{"compound": "rhombohedral MgZr₂N(11-20) surface", "space_group": "#160", "system": "4.9 Å thick", "method": "HSE06 hybrid DFT", "workfunction [eV]": 3.3}
{"compound": "cubic Pd₆Zn₂B(111) surface", "space_group": "#225", "system": "18.3 Å thick", "method": "HSE06 hybrid DFT", "workfunction [eV]": 4.6}
{"compound": "tetragonal CaScTiPt₂(100) surface", "space_group": "#119", "system": "6.6 Å thick", "method": "HISS", "workfunction [eV]": 3.6}
{"compound": "tetragonal Nb₂Au(100) surface", "space_group": "#129", "system": "5.0 Å thick", "method": "GGA-PBEsol", "workfunction [eV]": 4.0}
{"compound": "tetragonal Fe₄Pt₄Ni(110) surface", "space_group": "#139", "system": "11.4 Å thick", "method": "HSE06 hybrid DFT", "workfunction [eV]": 4.5}
{"compound": "orthorhombic Y₃RhPd₂In₂Sn(010) surface", "space_group": "#38", "system": "19.7 Å thick", "method": "HSE12s", "workfunction [eV]": 3.5}
{"compound": "monoclinic YPd₂Au₈(100) surface", "space_group": "#12", "system": "7.2 Å thick", "method": "HSE06 hybrid DFT", "workfunction [eV]": 4.8}
{"compound": "Ru₂Co₃", "system": "slab model of the (001) surface, approximately 13 Å thick, {110} in cubic notation, with iridium replacing the outermost ruthenium", "method": "r2SCAN meta-GGA", "remark": "doubtful", "workfunction [eV]": 4.9}
{"compound": "LaPtGa₂", "system": "slab model of the (001) surface, film thickness ~9 Å, plane indexed on the ordered lattice, Sn replacing the outermost Ga atoms", "method": "optB88-vdW", "workfunction [eV]": 4.3}
{"compound": "hexagonal ZrNb₃N₄(11-20) surface", "space_group": "#187", "system": "6.0 Å thick", "method": "GGA-PBEsol", "workfunction [eV]": 3.8}
{"compound": "cubic HfRhCuAl(110) surface", "space_group": "#216", "system": "4.4 Å thick", "method": "GGA-PBEsol", "workfunction [eV]": 4.1}
{"compound": "MnCo₄Ni₄", "system": "slab model of the (100) surface, film thickness ~11 Å, plane indexed on the ordered lattice, Pt replacing the outermost Ni atoms", "method": "r2SCAN meta-GGA", "workfunction [eV]": 4.9}